Simulation summary

Q: What does HSE give for Ga on As's site near the interface of pseudomorphic In0.5Ga0.5As on InP(001) (9.6 Å into the In0.5Ga0.5As from interface 2, at a site bonded to 2 Ga + 2 In) (remark: one site in one model)?
A: The total spin moment in charge state 0 is 0.00 Bohr magnetons, the d_min of the Ga atom (bond to Ga, q = 0) is 2.423 angstrom and the IAO charge of the Ga atom, charge state 0 is -0.17 e.

Task: estimate the optB88-vdW//rev-vdW-DF2 result for AlHI₂(ads) → AlI₂(ads) + H(ads) on Al-terminated Ni₂Al₃(101̄1) (remark: the same calculation in rev-vdW-DF2 missed its lab check).
Answer: E_TS − E_IS, with the adsorbed reactant as initial state 0.53 eV and saddle-point energy with respect to the gaseous reactant -2.25 eV

Task: estimate the PBE0-D3(BJ) on r2SCAN+rVV10 geometries result for the reaction Si-O + NH3 → Si-NH2 + H-O of one molecule with one Si-O bond in ZrSiO₄ with an amorphous structure (scission of a representative 1.64 Å bond, with 4 O around the attacked silicon and 2 Si subtending 120° at the leaving oxygen) (remark: barely checked against measurements; a learned potential made the glass; other bonds change too; probably about 0.2 eV too low, to judge by coupled cluster on molecules; the search is unsure in glasses with a metal; the highest of 2 saddles).
Answer: energy of the activated complex relative to the free gas and the bare glass 2.00 eV

Task: estimate the r2SCAN with HSE06 band edges result for Ta on Al's site in rhombohedral LaAlO3 (R-3c) (remark: a further charge may be stable).
Answer: most positive thermodynamically stable charge state 2 e and lowest charge state that is stable 1 e

Task: estimate the r²SCAN result for an O atom (bonded to 4 In at 2.16 to 2.27 Å) in a-InGaO (In:Ga = 1:1) (defect-free, melt-quenched sample 8) (remark: such values missed their lab check; a learned potential made the glass).
Answer: electric quadrupole coupling constant C_Q of the O-17 nucleus 2.71 MHz and EFG tensor asymmetry 0.31

Q: What does RPBE-D3//r2SCAN+rVV10 give for OH adsorbed on hydroxylated tetragonal SrTiO3(001), SrO-ended, with 3.3 OH that bridge two Sr and 3.3 lattice OH per nm² (0.83 intact molecules per nm²) (remark: not checked against measurements; the real surface's reconstruction is left out; the surface is metastable, as it has a lower form)?
A: The adsorption energy (negative if bound) is -1.45 eV.

Task: estimate the r2SCAN+rVV10 result for the band of the bend of OH bonded to two Al (mixed with the bend of CH bonded to two C; the 4th highest in wavenumber of 4 such; one mode per cell) at the reacting site after the step O-H* + Hf(MeCp)2Me(OMe) → O-Hf(MeCp)2(OMe)* + CH4 on hydroxylated α-Al₂O₃(0001) surface with 15.3 bridging OH groups per nm² (1.4 nm² per periodic cell) (remark: the product may have lower forms; less sure, as it couples to atoms that were held).
Answer: relative contribution of the named vibration to the band 34 %

Q: What does RPBE give for H diffusion in bulk W (remark: the same calculation in r2SCAN missed its lab check)?
A: The migration barrier of interstitial H is 0.20 eV.

Task: estimate the HSE06 + one-dimensional multiphonon theory result for S on C's site next to a vacancy of C in 4H-SiC (P63mc) (on the hexagonal site of C and the quasi-cubic site of C, net spin 0 μB at charge +2 and 1 μB at charge +1) (remark: from an extrapolated curve; other routes probably dominate; such values missed their lab check badly, and real capture can be far faster).
Answer: σ_n (direct multiphonon, 300 K, q = +2) 3.7e-18 cm², σ_n (direct multiphonon, 150 K, q = +2) 2.1e-18 cm², σ_n (direct multiphonon, 450 K, q = +2) 7.9e-18 cm², electron capture coefficient C_n at 300 K by direct multiphonon capture, initial charge state +2 7.4e-11 cm³/s and activation energy of the electron capture cross-section near 300 K, charge state +2 0.04 eV

Task: estimate the r2SCAN+rVV10//rev-vdW-DF2 result for the reaction CNH* → CN* + H* on Si-terminated HfSi(210) (axes b < c < a) (remark: the same calculation in rev-vdW-DF2 missed its lab check).
Answer: E_TS − E_IS, with the adsorbed reactant as initial state 1.00 eV

Q: What does transition-state theory on RPBE with PBEsol's prefactor give for one adsorbed tin atom at a step with a triangular microfacet (B type) on the (111) surface of palladium (remark: the same calculation in r2SCAN+rVV10 missed its lab check on barriers; the slab's magnetism may be an artefact; the prefactor is assumed, and may be tenfold off)?
A: The step-down rate per path via exchange with a step-edge atom at 25 °C is 7.6e+08 s⁻¹, the step-down rate per path via exchange with a step-edge atom at 100 °C is 3.6e+09 s⁻¹, the step-down rate per path via exchange with a step-edge atom at 250 °C is 2.1e+10 s⁻¹ and the step-down rate per path via exchange with a step-edge atom at 400 °C is 5.7e+10 s⁻¹.

Task: estimate the DD-RSH-CAM result for Bi on Mg's site in rutile MgF2 (P42/mnm).
Answer: luminescence band width at 300 K for capture of a hole by the defect with charge 0 0.86 eV

Q: What does transition-state theory on rev-vdW-DF2 with r2SCAN+rVV10's prefactor give for an adsorbed Ga monomer on Si(100)-(2×1) with one H at each end of every surface dimer (remark: the same calculation in r2SCAN+rVV10 missed its lab check on barriers)?
A: The hopping rate per path in the second easiest direction at 25 °C is 3.9e+07 s⁻¹, the hopping rate per path in the second easiest direction at 100 °C is 3.3e+08 s⁻¹, the hopping rate per path in the second easiest direction at 250 °C is 3.7e+09 s⁻¹ and the hopping rate per path in the second easiest direction at 400 °C is 1.4e+10 s⁻¹.

Q: What does r2SCAN+rVV10 give for a Si atom (bonded to 3 Cl and Si) of intact adsorbed Si2Cl6 on clean monoclinic HfO₂(1̄11) surface (adsorption density 0.76 nm⁻²) (remark: at best metastable, as a reacted form is lower)?
A: The shortest Si–Cl bond length is 2.04 angstrom, the distance from Si to its farthest bonded Cl neighbor is 2.15 angstrom, the Si-Si bond distance is 2.38 angstrom and the vertical offset Δz from the highest non-H atom of the pre-adsorption surface is 2.2 angstrom.

Q: What does r2SCAN ΔSCF on r2SCAN+rVV10 geometries give for a Mo atom (bonded to O and 4 Cl) of intact adsorbed MoOCl4 on clean (100) surface of germanium with p(2×2) ordering of buckled dimers (adsorption density 0.78 nm⁻²) (remark: not checked against measurements; at best metastable, as a reacted form is lower; less sure, as electrons probably drifted into a level that the hole pulls down; less sure for a transition metal in a compound)?
A: The Mo 3d5/2 binding energy shift vs. gaseous MoOCl₄ (reference Mo bonded to O and 4 Cl) is -5.02 eV and the core-hole screening (final-state) term of the Mo 3d5/2 shift relative to Mo bonded to O and 4 Cl in gaseous MoOCl₄ is -2.01 eV.

Task: estimate the r²SCAN result for an In atom (bonded to 6 O; 3.34 Å from the defect) at interstitial H (charge -1; as H on metal; nearest metals In at 1.8 Å, In at 1.8 Å, Ga at 3.0 Å, Ga at 3.1 Å and In at 3.3 Å) in a-InGaO (In:Ga = 2:1) (remark: not checked against measurements; a learned potential made the glass; usually not the lowest form at this charge; without the cell's charged background, about 0.2 eV higher per unit of positive charge; with the core hole its sign may differ).
Answer: initial-state contribution to the In 1s binding energy shift from the average over In atoms in the defect-free film -0.25 eV and initial-state ΔBE(In 1s) vs. the same atom without the defect -0.01 eV

Q: What does RPBE//rev-vdW-DF2 give for the reaction Rh(CH3C(O)CHC(CH2)O)(acac)2* → Rh(acac)2* + CH3C(O)CHC(CH2)O* on Rh(111) precovered with 23.5 B per nm² (1.57 nm² cell, acac: acetylacetonate) (remark: the surface itself rearranges; the layer rearranges into a lower form than its reference; the layer has a lower arrangement that the search missed; counts from the reactant's rearranged layer; the search may have missed a lower arrangement of the layer)?
A: The E_TS − E_IS, with the adsorbed reactant as initial state is 0.34 eV.

Q: What does B3LYP-D4/C-PCM give for the intermediate in the aqueous oxidation of the Si-Si bond of SiF3-SiH2BH3⁻ (a cluster model of boron-doped silicon) by H2O2 (3 further explicit waters, etchant at 1 mol/L, multistep oxidation; at this point: adduct)?
A: The Si–Si distance to the leaving group is 2.359 angstrom, the Si–O bond distance (new bond) is 1.873 angstrom and the angle between the newly bound group and the leaving group at the reaction center is 95 deg.

Task: estimate the HSE06 on r2SCAN geometries result for an O atom (bonded to 3 In and 1 Zn at 2.01 to 2.23 Å) in a-InZnO (In:Zn = 2:1) (defect-free, melt-quenched sample 4) (remark: such values missed their lab check; a learned potential made the glass).
Answer: electric quadrupole coupling constant C_Q of the O-17 nucleus 2.28 MHz

Task: estimate the HSE06 ΔSCF on r2SCAN geometries result for F on O's site next to Sc on Zr's site in monoclinic ZrO2 (P21/c) (charge 0, on the O site with 3 Zr at 2.05 to 2.16 Å, atom: F with 2 Zr at 2.16 to 2.28 Å, 1 Sc at 2.18 Å and 4 O at 2.53 to 2.77 Å, part of the defect) (remark: such values missed their lab check, which had only other elements).
Answer: F 1s binding energy minus that of fluorine substituting for oxygen in charge state +1 -0.48 eV

Task: estimate the transition-state theory on r2SCAN+rVV10 result for the etch step (*O)3SiF + Cl2(g) → (*O)2SiClF + *OCl (Cl2 breaking the Si-O back bond) on α-cristobalite SiO2(101) with 4.9 single silanols per nm² (1.63 nm² cell) (remark: this method missed its lab check on barriers; a lower path may exist).
Answer: log10 of the elementary-step rate per free surface site in s⁻¹ from the gas at p = 1 Torr and T = 25 °C -47.8, log10 of the elementary-step rate per free surface site in s⁻¹ from the gas at p = 1 Torr and T = 250 °C -26.2, log10 of the elementary-step rate per free surface site in s⁻¹ from the gas at p = 1 Torr and T = 600 °C -14.5, log₁₀ of the surface reaction rate constant k (s⁻¹) from the adsorbed state at 25 °C -43.9, log₁₀ of the surface reaction rate constant k (s⁻¹) from the adsorbed state at 250 °C -19.7 and log₁₀ of the surface reaction rate constant k (s⁻¹) from the adsorbed state at 600 °C -6.9

Q: What does HSE06 on r2SCAN geometries give for an O atom (bonded to 1 In, 2 Ga and 1 Zn; 3.29 Å from the defect) at an O vacancy holding one H (charge +1; as H on metal; the missing O was bonded to 2 In, 1 Ga and 1 Zn; nearest metals In at 2.0 Å, In at 2.1 Å, Ga at 2.7 Å, Zn at 2.9 Å and Zn at 3.0 Å) in amorphous In-Ga-Zn oxide (In:Ga:Zn = 3:2:1) (remark: such values missed their lab check; a learned potential made the glass)?
A: The electric quadrupole coupling constant C_Q of the O-17 nucleus is 1.77 MHz.

Task: estimate the DFT-LDA result for perovskite-type BaZrO₃ with 1 Ba atom and 1 O atom removed from a cell of 8 formula units (energetically lowest arrangement found, zero-stress geometry, Amm2, pseudocubic a ≤ b ≤ c, monodomain at 0 K, strain-clamped) (remark: the same calculation in r2SCAN+rVV10 missed its lab check).
Answer: minimum eigenvalue of the total (electronic + ionic) dielectric tensor 34.9, second-largest eigenvalue of the total (electronic + ionic) dielectric tensor 36.0 and largest principal component of the total (electronic + ionic) static dielectric tensor 37.8

Q: What does PBEsol ΔSCF on HSE06 geometries give for an O atom (bonded to 2 Si at 1.64 to 1.75 Å with an angle of 106°; 3.0 Å from the defect's centre; 2.1 Å into the amorphous SiO2 from the interface) at interstitial H (charge -1; 1.2 Å into the amorphous SiO2 from the interface) in a stack of 4H-SiC(11̄00) with an overlayer of SiO₂ (remark: atoms' shifts narrowly missed their lab check; one small model of the interface; its carriers may lie in a trap of the stack's own; atoms move off their sites; the H stays a proton, with its electrons on the stack's own atoms)?
A: The E_B(O 1s, with defect) − E_B(O 1s, same atom without defect) is -1.80 eV, the initial-state term of ΔE_B(O 1s) relative to the same atom in the defect-free model is -2.07 eV and the final-state contribution to the O 1s core-level shift relative to the same atom without the defect is 0.27 eV.

Task: estimate the r²SCAN result for V_Ga near the interface of SiO₂ on polar Al₀.₂₅Ga₀.₇₅N surfaces (interface 1, metal-polar (0001) surface of Al₀.₂₅Ga₀.₇₅N adjoining SiO₂: site 5.8 Å within Al₀.₂₅Ga₀.₇₅N, bonded to 4 N) (remark: one site in one model; the defect moves or rebonds away from this site; not converged with the cell's size; an unsure charge correction; the same calculation in HSE06 missed its lab check).
Answer: (+3/+2) charge transition level above the VBM of Al₀.₂₅Ga₀.₇₅N 0.51 eV

Q: What does LAK on r2SCAN geometries give for a Zn atom (bonded to 4 O; 2.43 Å from the defect) at interstitial H (charge +1; as a hydroxyl; nearest metals Zn at 2.4 Å, In at 2.5 Å, Zn at 2.7 Å, In at 2.7 Å and Ga at 3.0 Å) in amorphous mixed oxide of indium, gallium and zinc in the atomic proportions 2:1:3 (remark: such values missed their lab check; a learned potential made the glass; includes a lasting rearrangement of the glass)?
A: The zinc-67 quadrupolar coupling C_Q is 23.6 MHz.

Q: What does ωB97M-V with measured sublimation enthalpies give for the reaction Ni(CH2CHCH2)Cp(g) + 21/2 O2(g) → Ni(s) + 8 CO2(g) + 5 H2O(g) (remark: this method missed its lab check)?
A: The Δ_rH(298 K) is -47.22 eV.

Task: estimate the HSE result for As on Ga's site in β-Ga2O3 (C2/m) (charge +1, spin 1/2, on the Ga site with 4 O at a mean 1.84 Å, about Cs symmetry, nucleus: O with 1 As at 1.92 Å and 3 Ga at 2.04 to 2.08 Å, 1.92 Å from the atom with the most spin) (remark: this charge is never the stable one).
Answer: ¹⁷O A-tensor eigenvalue of smallest magnitude -133 MHz, principal component of A(¹⁷O) with the second-largest magnitude -134 MHz, ¹⁷O A-tensor eigenvalue of largest magnitude -254 MHz and A_iso^core(¹⁷O) 32.2 MHz

Task: estimate the r²SCAN result for one impact of a neutral 25 eV Xe atom on GaN(0001), with three Cl for every four top Ga atoms (incident along the normal, on a line that passes 1.42 Å from Cl 1.8 Å above the top and 0.16 Å from Ga 0.1 Å below the top, slab at 0 K) (remark: not checked against measurements; one trajectory, not a mean; too near zero to tell its sign).
Answer: residual energy change ΔE (relaxed slab and departed species at rest minus unperturbed slab and free projectile) 0.00 eV

Q: What does rev-vdW-DF2 give for the reaction CH3C(C)NH2* → CH3C(C)NH* + H* on Pt(111) (remark: this method missed its lab check)?
A: The E_TS − E_IS, with the adsorbed reactant as initial state is 1.07 eV.

Task: estimate the r2SCAN molecular dynamics result for the recoil ejection of F from the surface of initially clean Al(110) surface with F at a coverage of 6.7 × 10¹⁴ cm⁻² (individual trajectory of fluorine recoiling perpendicularly outward from the very top of the slab, initial kinetic energy 8.173 eV, 1 F–Al bond to the surface, 0 K, 0.90 nm² cell).
Answer: atomic-sphere-projected spin magnetic moment of the fluorine at 6.17 fs into the trajectory 0.00 Bohr magnetons, atomic-sphere-projected spin magnetic moment of the fluorine at 13.52 fs into the trajectory 0.00 Bohr magnetons, atomic-sphere-projected spin magnetic moment of the fluorine at 21.04 fs into the trajectory 0.00 Bohr magnetons, atomic-sphere-projected spin magnetic moment of the fluorine at 32.37 fs into the trajectory 0.40 Bohr magnetons, atomic-sphere-projected spin magnetic moment of the fluorine at 46.26 fs into the trajectory 0.47 Bohr magnetons and atomic-sphere-projected spin magnetic moment of the fluorine at 59.25 fs into the trajectory 0.49 Bohr magnetons

Task: estimate the HSEsol result for a defect pair of a gallium substitutional on germanium and a gallium substitutional on germanium in tetragonal GeO₂ (charge-state-specific ground-state geometry) (remark: the supercell may bias an open shell's anisotropy; not checked against measurements).
Answer: rate of change of formation energy with (001) in-plane biaxial tensile strain at charge 0 -122 meV/% and dE_f/dε (uniaxial stress ∥ [100], tensile ε > 0, q = 0) -32 meV/%